Computed values

compound, space group, method, modulus of rigidity [GPa], Young modulus [GPa], lab value
MnTh2N3, Immm, DFT (PBEsol), 113, 289, -
monoclinic NaHgAs, P2_1/m, r²SCAN+rVV10, 10, 25, -
rhombohedral ZrTi2NbVN5, R3m, r2SCAN meta-GGA, 151, 382, -
orthorhombic CNCl, Pmmn, r²SCAN+rVV10, 6, 16, -
monoclinic Mg2MnVO4, P2/m, r2SCAN meta-GGA, 104, 260, -
WC-type TaN, -, r2SCAN meta-GGA, 258.1, 625, TaN (hcp): Young's modulus = 575.6 GPa
hexagonal Nb6Mn6Si4BAs, P-62m, r2SCAN meta-GGA, 116, 281, -
rhombohedral Ag2Th2N2TeSe, R3m, r2SCAN meta-GGA, 43, 111, -
trigonal Sc2CHF, P3m1, r²SCAN+rVV10, 85, 208, -
AgGeIO6, P312, r²SCAN+rVV10, 34, 92, -
monoclinic ordered Ba0.5Sr0.5Br2, P2_1/m, r2SCAN meta-GGA, 10, 27, -
NaCl-type SnP, -, r²SCAN+rVV10, 50, 126, -
cubic Mn3Si, Pm-3n, r2SCAN meta-GGA, 88, 193, -
trigonal ordered Ba0.5Ca0.5Sn2, P-3m1, r2SCAN meta-GGA, 21, 53, -
hexagonal Th8PaNi18Ir27, P6/mmm, r2SCAN meta-GGA, 94, 250, -
tetragonal AgGa3As2Se2, P-4m2, r2SCAN meta-GGA, 28, 74, -
Sc3Ir3SiP2, P-62m, r2SCAN meta-GGA, 113, 285, -
orthorhombic BiGaO3, Pmc2_1, r2SCAN meta-GGA, 54, 137, -
orthorhombic LiMgZnCoMn2O8, P2_12_12_1, r²SCAN+U, 80, 206, -
triclinic Mn2Al13, P-1, r2SCAN meta-GGA, 44, 112, -
monoclinic CuSiO3, P2_1/c, r²SCAN+U, 45, 115, -
hexagonal TcAlC2, P6_3/mmc, r2SCAN meta-GGA, 216, 523, -
orthorhombic Sc2BC2F, Pnma, r2SCAN meta-GGA, 28, 78, -
trigonal VMn2, P-3m1, r2SCAN meta-GGA, 77, 181, -
In12P10S3, R3, r²SCAN+rVV10, 28, 72, -
triclinic ReSi18N30H11, P1, r2SCAN meta-GGA, 84, 202, -
monoclinic Ni2Pd4Cu3, C2/m, r2SCAN meta-GGA, 56, 153, -
cubic Cs3RbPb2Sn2, P23, r²SCAN+rVV10, 4, 12, -
B4CN4, P-3m1, r²SCAN+rVV10, 103, 251, -
monoclinic MgPd3Au, C2/c, r2SCAN meta-GGA, 48, 129, -
monoclinic Cu3Ti2TaO8, C2, r2SCAN meta-GGA, 34, 92, -
tetragonal Co2Ti4N3, P4/mmm, DFT (PBEsol), 144, 365, -